First-principles data

Within r2SCAN0, KGdTe₂ (#166) (+1.6% uniaxial strain along [0001], other dimensions held) is found to have a magnetic moment of 1.75 μB per atom. Within PET-OMat-S (machine-learned potential), stannite Cu2MnSnS4 (I-42m) (+0.5% biaxial strain in the (110) plane) is found to have a volume of 20.7 Å³ per atom. ZnAl2ZrN4 (Pm) was studied in PET-MAD-S 1.6+D3(BJ) (machine-learned potential), where its bulk modulus equals 181 GPa. Within DFT (PBEsol), TaZrSi (#69) (remark: doubtful: it relaxed to a cell whose proportions differ from the given one's by over 8%) is found to have a density of states within about 0.2 eV of the Fermi level of 0.536 states/eV per atom, a shear modulus (Hill average) of 118.7 GPa, a Young's modulus (Hill average) of 290.9 GPa, a Drude plasma energy (mean over directions) of 3.996 eV, a resistivity times mean free path, ρλ (mean over directions) of 14.13 10⁻¹⁶ Ω m² and a Poisson's ratio (Hill average) of 0.225. LaScIn₂N₄ (#65) was studied in hybrid DFT (HSE06), where its lowest optical phonon at the zone centre (negative if imaginary) equals -73.51 cm⁻¹. SiTe (Cmc21) (-2% biaxial strain in the (010) plane) was studied in HSE06+D3(BJ), where its calculated smallest direct gap equals 1.098 eV, its energy relative to the unstrained cell equals 7.369 meV/atom and its mean in-plane stress, positive in tension equals -2.294 GPa. Ru₃IrNi₂ (#156) was studied in vdW-DF, where its volume equals 13.7 Å³ per atom. Within PET-OMAD-S (machine-learned potential), Sr₂CaSbBr₂Cl (#123) (remark: without LO-TO splitting) is found to have a highest zone-center phonon of 194 cm⁻¹.